Computed values

With GGA-PBEsol, we obtain for SnC2N4 (No. 224) (remark: without LO-TO splitting) a highest zone-center phonon of 2375 cm⁻¹.

With PET-OMat-S (machine-learned potential), we obtain for Fe3PtCo2 (No. 65) (remark: without LO-TO splitting) a highest zone-center phonon of 260 cm⁻¹.